First-principles data

Crystal; Symmetry; Theory; Remark; Energy relative to the R3m structure [meV/atom]
SiC (carborundum); P6_3/mmc; rSCAN; doubtful: it includes the strain energy of another functional's geometry; 856.0